Zr<sub>3</sub>S [I-4], (100) surface, 10.7 Å film
functional: r²SCAN
DOS within ~0.2 eV of E<sub>F</sub>: 0.967 states/eV per atom

ZrAg<sub>5</sub> [C2/m]
functional: r2SCAN+SOC
DOS within ~0.2 eV of E<sub>F</sub>: 0.455 states/eV per atom

HfTa<sub>2</sub>SnSe<sub>8</sub> [P2/m], sheet, 2 layers
functional: HSE06+D3(BJ)
DOS within ~0.2 eV of E<sub>F</sub>: 0.191 states/eV per atom

Y5NiAu4 [P4/mmm], (101) surface, 3.4 Å film
functional: r²SCAN
DOS within ~0.2 eV of E<sub>F</sub>: 1.318 states/eV per atom

Ni5Al [Pmmn], (001) surface, 9.9 Å film
functional: HSEsol
DOS within ~0.2 eV of E<sub>F</sub>: 0.323 states/eV per atom
spin polarization near the Fermi level: -14.63 %
largest on-site spin moment: 0.957 μ_B

VPd2NiGe2 [P-4m2]
functional: HSE
DOS within ~0.2 eV of E<sub>F</sub>: 0.349 states/eV per atom
spin polarization near the Fermi level: -18.45 %
largest on-site spin moment: 2.248 μ_B

WMoPt4 [P4/mmm], (110) surface, 5.8 Å film
functional: GGA-PBEsol
DOS within ~0.2 eV of E<sub>F</sub>: 0.976 states/eV per atom

V<sub>2</sub>Al<sub>3</sub> [P4/m], (100) surface, 9.0 Å film
functional: HISS
DOS within ~0.2 eV of E<sub>F</sub>: 0.359 states/eV per atom